| compound | space group | method | result |
|---|---|---|---|
| MgRhGe | Pnma | r2SCAN meta-GGA | resistivity times mean free path along worst axis 22.6 ×10⁻¹⁶ Ω m² |
| MgTiPdIn | P4mm | r2SCAN meta-GGA | mean Bader charge (Mg) 1.54 e; mean Bader charge (Ti) 1.18 e; mean Bader charge (Pd) -1.75 e; mean Bader charge (In) -0.97 e |
| Y5PdAl4 | P4/mmm | r2SCAN meta-GGA | volume 23.0 Å³ per atom |
| LiSr₂CuN₂ | P4₂/mnm | r2SCAN meta-GGA | hole mass (in the ab plane) 2.5 m_e; hole mass (along c) 1.1 m_e |